Computed values

monoclinic C16H10N4O8Zn2(1 0 -1) slab (P21/c), terminated by 2 O (out of H2O4) over a half layer of C, H2O2 (out of H2O4) and CN, from the bulk band edges
functional: HSE06
electron affinity (EA): 3.52 eV

orthorhombic Be2Te7Cl6 (Pnnm), Cl-site vacancy (V_Cl), site 8h at 0.14 0.15 0.15
functional: HSE06
ε(+1/-1) − E_v: 1.00 eV
E_c − ε(+1/-1): 0.79 eV

LaCoGe3 (I4mm), (100) surface, ending in LaCoGe3 over LaCoGe3
functional: r2SCAN
E_vac − E_F: 3.96 eV

triclinic Fe7Al12 (P-1), neutral Al-site vacancy (V_Al), site 2i at 0.35 0.98 0.16, Al-rich
functional: r2SCAN
ΔE_f without atomic relaxation: 2.03 eV
total magnetic moment change ΔM: 0.0 μB

monoclinic Cu2CdSnSe2S2 (C2), Sb-on-Sn substitution (Sb_Sn)
functional: r²SCAN with HSE06 band edges
emission linewidth at room temperature for hole capture by the 0 charge state: 0.22 eV

double perovskite NaLa2OsO6(0 1 0) slab, terminated by O over O and La
functional: r2SCAN
surface energy: 1.26 J/m^2

α-quartz GeO2 (P3121), defect pair of a N-on-O substitution and an O-site vacancy (N_O–V_O)
functional: PBE0
remark: N_O–v_O(0) has rearranged away from the named sites; N_O–v_O(-1) has rearranged away from the named sites
ε(0/-1) − E_v: 4.49 eV

cubic Nb3Ir(1 1 0) slab (Pm-3n), terminated by a half layer of Nb over Nb and Ir
functional: r2SCAN
mean of the two principal surface stresses (tension positive): 2.7 N/m